| Compound | Space group | Case | Method | Result |
|---|---|---|---|---|
| In2AlAs3 | I-4m2 | -2.4% biaxial strain in the (110) plane | r2SCAN | volume 25.8 Å³ per atom |
| NbMo2CrN4 | P2/m | +1.5% uniaxial strain along [100] | PBEsol | longest distance from Mo to its first shell of neighbours 2.209 Å; mean transverse strain -0.369 % |
| C2NbSc | No. 166 | (0001)-plane biaxial strain: +1%, cell clamped out of plane | SevenNet-0 (machine-learned potential) | energy relative to the unstrained cell 3.922 meV/atom; mean in-plane stress, positive in tension 5.023 GPa |
| NbP (niobium phosphide) | No. 109 | -4.5% biaxial strain parallel to (100) | PET-MAD-S 1.6+D3(BJ) (machine-learned potential) | energy relative to the unstrained cell 62.12 meV/atom; mean in-plane stress, positive in tension -15.26 GPa |
| K2SrC2O6 | R-3m | - | PBEsol | bulk modulus 47 GPa |
| ordered Zr0.5Hf0.5Pb | No. 51 | - | PET-OMat-S (machine-learned potential) | volume 24.1 Å³ per atom |
| zinc-blende Si0.5Ge0.5 | No. 216 | -0.8% biaxial strain parallel to (110) | PBE | energy relative to the unstrained cell 1.561 meV/atom; mean in-plane stress, positive in tension -1.429 GPa |
| As3Ba3Cr | No. 64 | - | PBE | volume 32.9 Å³ per atom |